Calculated properties

SiH3(NMe2) adsorbed on fluorinated bixbyite In2O3(111), with 10.1 F per nm² (coverage 0.56 per nm², intact) was studied in r2SCAN+rVV10 (remark: one of several forms of this termination), where its shortest adsorbate–surface N–In distance equals 2.34 Å, its largest change in d(Si–N) from the free to the adsorbed molecule equals 0.094 Å, its largest change in d(C–N) from the free to the adsorbed molecule equals 0.044 Å and its largest change in d(Si–H) from the free to the adsorbed molecule equals -0.012 Å. subsurface phosphorus occupying an interstitial position in Al-terminated Al$_3$Ti(110) (1.4 P atoms/nm², most stable site 2.15 to 5 Å deep) was studied in rev-vdW-DF2 (remark: this method missed its lab check on pure metals; metastable, as a structure with a displaced host atom lies over 1 eV lower), where its incorporation energy of P with μ_P = E(PH$_3$) − 3/2 E(H$_2$) (gas-phase molecules, negative when exothermic) equals 0.95 eV and its energy relative to adsorbed P equals 2.00 eV. Within CCSD(T)//ωB97X-D3(BJ), the protolytic elimination of CH$_4$ from Ga(CH$_3$)F$_2$ + HF to form GaF$_3$ in the gas phase (remark: the same calculation in ωB97M-V missed its lab check on activation energies; its basis overbinds saddles with such heavy atoms, so the barrier is probably too low) is found to have an enthalpic barrier at 298 K from infinitely separated reactants along the singlet reaction path of 53.4 kJ/mol. An In atom (bonded to 5 O and 1 H; to 6 O without the defect; 2.06 Å from the defect) at interstitial H (charge -1; as H on metal; nearest metals In at 1.8 Å, In at 2.1 Å, In at 2.8 Å, In at 2.9 Å and In at 3.5 Å) in amorphous indium gallium oxide with an atomic In:Ga ratio of 3:1 was studied in r²SCAN (remark: such values missed their lab check, which had only other elements; a learned potential made the glass; usually not the lowest form at this charge), where its ¹¹⁵In quadrupolar coupling constant C_Q equals 158 MHz and its electric-field-gradient (EFG) asymmetry η equals 0.39. Within RPBE//rev-vdW-DF2, the reaction Ti(CH3)2Cp2(g) + 10 SiH2Cl2(g) → TiSi(s) + CpH(g) + 2 SiHCl3(g) + 7 SiCl2(g) + 7 CH4(g) (remark: this method missed its lab check, putting depositions too far uphill) is found to have a reaction energy from total electronic energies of 1.07 eV, a free energy change of the reaction at 200 °C, 1 bar of each gas of -2.53 eV, a free energy change of the reaction at 300 °C, 1 bar of each gas of -3.41 eV and a free energy change of the reaction at 400 °C, 1 bar of each gas of -4.26 eV. The 36 Ga atoms in amorphous In-Ga-Zn oxide (In:Ga:Zn = 2:3:1) (defect-free, quenched sample 8) was studied in HSE06 on r2SCAN geometries (remark: such values missed their lab check; a learned potential made the glass), where its mean absolute ⁷¹Ga quadrupolar coupling constant C_Q over all sites equals 17.4 MHz, its site-averaged magnitude of the ⁷¹Ga NMR quadrupolar coupling C_Q (20 sites with 4 O in the first coordination shell) equals 17.5 MHz and its site-averaged magnitude of the ⁷¹Ga NMR quadrupolar coupling C_Q (16 sites with 5 O in the first coordination shell) equals 17.4 MHz. The (As$_{\mathrm{Ga}}$–V$_{\mathrm{Ga}}$) defect complex in gallium arsenide (GaAs) (net spin 1 μB at charge 0 and 0 μB at charge -1) was studied in r²SCAN (remark: depends on the cell's size), where its ΔQ (0/-1) equals 1.86 amu^½ Å and its largest atom displacement on changing charge state, 0/-1 equals 0.07 Å. Within harmonic transition-state theory on optB88-vdW//rev-vdW-DF2, the reaction MoH2Cp2* + H* → MoH2(Cp)* + CpH* on Mo(321) (remark: the same calculation in rev-vdW-DF2 missed its lab check on barriers; an adsorbate's ring lies on the surface, and has nearly left its metal; only an estimate, as no saddle converged) is found to have a log10 of the forward rate coefficient in s⁻¹ per surface site at 200 °C, for unit coverages of the reactants of -5.8, a log10 of the forward rate coefficient in s⁻¹ per surface site at 300 °C, for unit coverages of the reactants of -2.6 and a log10 of the forward rate coefficient in s⁻¹ per surface site at 400 °C, for unit coverages of the reactants of -0.4. Mo$_{\mathrm{Ti}}$ in antiferrodistortive STO (charge 0, spin 1, about C4h symmetry, nucleus: Ti with 6 O at 1.88 to 1.99 Å, 3.9 Å from the atom with the most spin, mean of 2 alike) was studied in DD-PBE0 on HSE06 geometries (remark: not checked against measurements; some of the distortion may be the host's own), where its ⁴⁷Ti quadrupolar coupling constant equals -10.9 MHz. the reaction Rh(acac)(cod)* → Rh(cyclo[CH2CH2CHCHCH2CHCHCH])(acac)* + H* on Rh(211) precovered with 5.6 Al per nm² (1.78 nm² cell, acac: acetylacetonate, cod: 1,5-cyclooctadiene) was studied in RPBE//rev-vdW-DF2 (remark: it may split as it lands), where its transition-state energy relative to the adsorbed reactant equals 1.80 eV. One Ne atom in SnO$_2$ (amorphous) (at one cell's bottleneck, in a ring of 4 Sn and 4 O atoms, centred 0.65 Å from the nearest atom of the undisturbed glass, closest contact Ne to O 2.18 Å) was studied in PBE0-D3(BJ) on r2SCAN+rVV10 geometries (remark: not checked against measurements; a learned potential made the glass; bonds of the glass change), where its energy barrier for permeation from the gas phase to the highest saddle point on the most favourable path through the glass equals 3.34 eV and its E$_{TS}$ − E$_{min}$ for diffusion (TS: highest point of the easiest path through the glass, min: lowest-energy site) equals 2.48 eV. Within LDA, HfO$_2$:(Si,Sn) in the polar Pca2₁ phase, on 6.25% and 6.25% of cation sites respectively (stress-free, one quasi-random Hf28Si2Sn2O64 cell) (remark: the polar phase is strongly distorted) is found to have an average clamped static dielectric constant of 24.5, an ε$_{11}$^S (static, a = long axis) of 18.0, a κ along b (static, fixed strain) of 27.1 and a static k value along the polar c axis at fixed strain of 28.4. Within HISS, carbon on the oxygen site with added hydrogen near the interface of a-HfO$_2$ on a-InGaZnO$_4$ (3.7 Å into the amorphous InGaZnO4 from interface 2) (remark: one site in one model; includes a wider rearrangement of the stack; an unsure charge correction; the passivant doesn't stay bonded at the defect; its depth differs with its charge; not checked against measurements) is found to have an energy change on passivation, atoms exchanged with H$_2$ molecules, Fermi level at midgap of amorphous InGaZnO$_4$ (negative if exothermic) of -1.53 eV. An O atom (bonded to 2 In and 2 Zn; 2.79 Å from the defect) at an O vacancy (charge 0; the missing O was bonded to 1 In, 1 Ga and 2 Zn; nearest metals Ga at 1.6 Å, In at 1.6 Å, Zn at 2.7 Å, Zn at 2.9 Å and Ga at 3.1 Å) in a-InGaZnO (In:Ga:Zn = 1:1:2) was studied in r²SCAN (remark: not checked against measurements; a learned potential made the glass; with the core hole its sign may differ), where its O 1s binding energy shift in the initial-state approximation, relative to the O mean in the pristine film equals -0.28 eV and its change in the atom's initial-state O 1s binding energy on introducing the defect equals 0.02 eV. Within binary-encounter-Bethe (BEB) theory on G0W0 levels//ωB97X-D3(BJ), gaseous Fe(NO) (name: nitrosyliron) (remark: not checked against measurements; a ground state's spin is unsure; spin-contaminated) is found to have a total electron-impact ionization cross section Q$_{ion}$(8 eV) of 0.103 Å², a total electron-impact ionization cross section Q$_{ion}$(10 eV) of 0.579 Å², a total electron-impact ionization cross section Q$_{ion}$(12 eV) of 1.13 Å², a total electron-impact ionization cross section Q$_{ion}$(15 eV) of 1.95 Å², a total electron-impact ionization cross section Q$_{ion}$(20 eV) of 3.29 Å² and a total electron-impact ionization cross section Q$_{ion}$(30 eV) of 5.20 Å². Ag$_{\mathrm{i}}$ in gallium nitride (GaN) (charge +1, atom: N with 3 Ga at 1.87 to 1.95 Å and 1 Ag at 2.06 Å, 2.1 Å from the defect) was studied in PBEsol ΔSCF on r2SCAN geometries (remark: such values missed their lab check), where its N 1s core-level shift (CLS) referenced to the ideal bulk crystal equals -0.41 eV.